Simulation summary

crystal; space group; theory; result
saltonseaite (K3NaMnCl6); -; HSE06; largest sphere-integrated Mn moment magnitude 4.50 μB
Cu2CdO3; Pmmn; HSE06; largest sphere-integrated Cu moment magnitude 0.69 μB
Sr2VMoO6; Fmm2; HSE06; "largest sphere-integrated V moment magnitude 1.41 μB; largest sphere-integrated Mo moment magnitude 0.86 μB"
Ca2BeMnO5; Cmc2_1; HSE06; largest sphere-integrated Mn moment magnitude 2.62 μB
CoPtF6; P-31c; HSE06; largest sphere-integrated Co moment magnitude 2.66 μB
Cs2SrU2O7; I4/mmm; HSE06; largest sphere-integrated U moment magnitude 0.83 μB
CrV16O41; Pmm2; HSE06; "largest sphere-integrated Cr moment magnitude 1.03 μB; largest sphere-integrated V moment magnitude 0.51 μB; largest sphere-integrated O moment magnitude 0.16 μB"
MnAlBr5; C2/c; HSE06; largest sphere-integrated Mn moment magnitude 4.51 μB
CsAgScCl6; C2; HSE06; "largest sphere-integrated Ag moment magnitude 0.43 μB; largest sphere-integrated Cl moment magnitude 0.14 μB"
C10H9CuN3O6PV; P-1; HSE06; largest sphere-integrated Cu moment magnitude 0.75 μB
NiCr2TiO6; R3; HSE06; "largest sphere-integrated Cr moment magnitude 2.49 μB; largest sphere-integrated Ni moment magnitude 1.67 μB"
Ni3VO4(AsO4); C2/m; HSE06; largest sphere-integrated Ni moment magnitude 1.71 μB
Sr2CdTcO6; P-1; HSE06; largest sphere-integrated Tc moment magnitude 0.53 μB
Pb3TcO6; Cmc21; HSE06; largest sphere-integrated Tc moment magnitude 0.42 μB
K2LiTiP2; Ibam; HSE06; largest sphere-integrated Ti moment magnitude 0.79 μB
Rb3CeBr6; P2_1/c; HSE06; largest sphere-integrated Ce moment magnitude 0.99 μB
MgPdRh2O6; Cmmm; HSE06; "largest sphere-integrated Rh moment magnitude 0.48 μB; largest sphere-integrated Pd moment magnitude 0.19 μB; largest sphere-integrated O moment magnitude 0.11 μB"
Ra2YCu2CoO7; Pmmm; HSE06; "largest sphere-integrated Co moment magnitude 1.69 μB; largest sphere-integrated Cu moment magnitude 0.67 μB"
ZrNiIrAl; F-43m; HSE06; largest sphere-integrated Ni moment magnitude 1.06 μB
TlCuBr5; C2/c; HSE06; largest sphere-integrated Cu moment magnitude 0.50 μB
NaV(SO4)2; C2/m; HSE06; largest sphere-integrated V moment magnitude 1.57 μB
Ba2AgUO6; C2/m; HSE06; "largest sphere-integrated Ag moment magnitude 0.48 μB; largest sphere-integrated O moment magnitude 0.11 μB"
TiNbO4; P-1; HSE06; largest sphere-integrated Ti moment magnitude 0.67 μB
Ba3FeSb2O6; C2/m; HSE06; largest sphere-integrated Fe moment magnitude 3.41 μB
PdV2Te6; C2/m; HSE06; "largest sphere-integrated V moment magnitude 1.31 μB; largest sphere-integrated Te moment magnitude 0.13 μB"
MgAl4VO8; R3m; HSE06; largest sphere-integrated V moment magnitude 2.16 μB
TlCo2O4; P2/m; HSE06; largest sphere-integrated Co moment magnitude 1.01 μB
C6H6CuN2O4; C2/c; HSE06; largest sphere-integrated Cu moment magnitude 0.75 μB
KMnBr3; Pnma; HSE06; largest sphere-integrated Mn moment magnitude 4.52 μB
HgMn(SeO4)2; C2/m; HSE06; largest sphere-integrated Mn moment magnitude 4.21 μB
Mn2OF2; P1; HSE06; largest sphere-integrated Mn moment magnitude 4.19 μB
KU(PO4)2; R-3; HSE06; largest sphere-integrated U moment magnitude 0.90 μB